DFT results

Calculations on Cl_{i} in AlCl4Cu (P-42c, #112) (growth conditions giving the lowest defect formation energy) with r2SCAN with HSE06 band edges (remark: further charges may be stable) yield a defect formation enthalpy with the Fermi energy at midgap of 0.91 eV.
Calculations on Si_{i} in 15R-CSi with r2SCAN with HSE06 band edges (remark: further charges may be stable) yield a no-phonon line energy for hole trapping by the defect in charge state +3 of 1.43 eV and a lattice reorganization energy λ (h⁺ capture, initial q = +3) of 1.67 eV.
Calculations on the (1 0 -1) facet of S3V2 (P2_1/m, #11) (outermost layer S, subsurface S and V) with r2SCAN yield a Δz of surface S (positive away from the slab center) of -0.01 Å.
With r2SCAN, we obtain for the (10-10) facet of ε-Fe2N (outermost layer Fe2N, subsurface Fe2N and Fe2N) a WF of 4.43 eV.